Computed values

r2SCAN meta-GGA run on (112)-oriented Sr2Mn3Bi2O2 surface [I4/mmm], outermost layer 3 Mn, subsurface Sr finished: work function φ = 3.95 eV
r2SCAN meta-GGA run on (100)-oriented Zr8N5 surface [P-4m2], outermost layer Zr4N3, subsurface Zr4N2 finished: work function φ = 2.83 eV
r2SCAN meta-GGA run on gallium(III) arsenide, Be(Ga)-Se(As) finished: minimum energy found with respect to the nearest pair for charge 0 and defect–defect distance 4.7 Å = 0.19 eV
DD-RSH-CAM run on 2H-tungsten diselenide [P63/mmc], Ru(i) finished: charge-state transition level (2+/1+) referenced to the VBM = 0.15 eV, charge-state transition level (2+/1+) under the CBM = 1.36 eV, charge-state transition level (1+/0) referenced to the VBM = 0.81 eV, charge-state transition level (1+/0) under the CBM = 0.71 eV, charge-state transition level (0/1-) referenced to the VBM = 1.23 eV, charge-state transition level (0/1-) under the CBM = 0.28 eV
r2SCAN meta-GGA run on (131)-oriented LaCoGe2 surface [Cmcm], outermost layer Co, subsurface Ge finished: Co surface-atom displacement along the outward normal, referenced to the slab center = -0.40 angstrom
r2SCAN with HSE06 band edges run on palladium(II) sulfate [C2/c], Li(i) (remark: further charges may be stable) finished: no. of unpaired e⁻ (charge +1) = 0.00, no. of unpaired e⁻ (charge 0) = 1
r2SCAN+rVV10 run on Zn2GaF8 [P-1] finished: formation energy from the elements = -2.39 eV/atom
r2SCAN with HSE06 band edges run on schafarzikite-type MgSb2O4, Sb(i) (remark: further charges may be stable) finished: charge-state transition level (3+/2+) referenced to the VBM = 1.73 eV, charge-state transition level (3+/2+) under the CBM = 1.69 eV, charge-state transition level (2+/1+) referenced to the VBM = 1.79 eV, charge-state transition level (2+/1+) under the CBM = 1.63 eV, charge-state transition level (1+/0) referenced to the VBM = 2.18 eV, charge-state transition level (1+/0) under the CBM = 1.25 eV